Calculations on a neutral Y vacancy in ZnCuAgY₃Mg₃ [P6̄, hexagonal] (simulation box of 27 atoms) with HISS yield a density of electronic states g(E) within roughly 0.4 eV on either side of the Fermi level of 0.642 states/eV per atom.
With PBEsol, we obtain for a neutral Zn vacancy in BaPtZn [P63/mmc] (24-atom cell) (remark: doubtful) a density of electronic states g(E) within roughly 0.4 eV on either side of the Fermi level of 0.409 states/eV per atom.
Calculations on a La dopant on a Sr site in AgWSr₂O₆ [C2/m, monoclinic] (on 1 of 6 sublattice sites) with PBEsol yield a density of electronic states g(E) within roughly 0.4 eV on either side of the Fermi level of 0.213 states/eV per atom.
Calculations on a Hf dopant on a Nb site (site 3 of 3) in Mo₆Nb₅Ta [C2/m, monoclinic] (on 1 of 10 sublattice sites) with HSE06 yield a density of electronic states g(E) within roughly 0.4 eV on either side of the Fermi level of 0.676 states/eV per atom.
With BEEF-vdW, we obtain for a Mn dopant on a Cr site (site 2 of 4) in Nb₂Cr₂C₃Si [P3m1, trigonal] (8.33% Mn substitution) a density of electronic states g(E) within roughly 0.4 eV on either side of the Fermi level of 0.584 states/eV per atom, a spin polarization near E_F of 28.08 %, a M_tot per cell of 22.98 Bohr magnetons and a largest atomic spin magnetic moment of 2.696 Bohr magnetons.
Calculations on a neutral Nb vacancy (site 2 of 5) in AlNb₁₄Ti [P4/mmm, tetragonal] (simulation box of 32 atoms) with PBEsol yield a density of electronic states g(E) within roughly 0.4 eV on either side of the Fermi level of 1.084 states/eV per atom.
Calculations on a Ni dopant on a Rh site in B2 InRh (25% Ni substitution) with PBEsol yield a density of electronic states g(E) within roughly 0.4 eV on either side of the Fermi level of 0.563 states/eV per atom.
Calculations on a neutral Pd vacancy in Pd3AuP8 [R-3] (24-atom cell) with r²SCAN yield a density of electronic states g(E) within roughly 0.4 eV on either side of the Fermi level of 0.331 states/eV per atom.
Calculations on a neutral P interstitial in Y8P3Se4S [R-3m] (32-atom cell) with HSE06 yield a density of electronic states g(E) within roughly 0.4 eV on either side of the Fermi level of 0.227 states/eV per atom.
With r²SCAN, we obtain for a Sc dopant on a Hf site in GaMn₃Hf₂ [R3̄m, rhombohedral] (on 1 of 8 sublattice sites) a density of electronic states g(E) within roughly 0.4 eV on either side of the Fermi level of 0.881 states/eV per atom.
Calculations on Al₃Zr₂Hf₂ [P6/mmm, hexagonal] with r²SCAN yield a density of electronic states g(E) within roughly 0.4 eV on either side of the Fermi level of 0.520 states/eV per atom.
With N12, we obtain for CaMgCo3O8 [Cm] a density of electronic states g(E) within roughly 0.4 eV on either side of the Fermi level of 0.500 states/eV per atom, a spin polarization near E_F of -67.64 % and a largest atomic spin magnetic moment of 0.623 Bohr magnetons.
Calculations on neutral interstitial Ir in AuIr₂Ti₂ [P4/mbm, tetragonal] (simulation box of 30 atoms) with r²SCAN yield a density of electronic states g(E) within roughly 0.4 eV on either side of the Fermi level of 0.525 states/eV per atom.
Calculations on a Pb dopant on a Sn site in BiSnIn₃ [P1̄, triclinic] (on 1 of 6 sublattice sites) with r²SCAN yield a density of electronic states g(E) within roughly 0.4 eV on either side of the Fermi level of 0.382 states/eV per atom.
Calculations on Ga₃AuCa₄ [Pmm2, orthorhombic] with GAM yield a density of electronic states g(E) within roughly 0.4 eV on either side of the Fermi level of 0.674 states/eV per atom.
Calculations on Sn3Ge2 [Cm] with HSE06 yield a density of electronic states g(E) within roughly 0.4 eV on either side of the Fermi level of 0.045 states/eV per atom.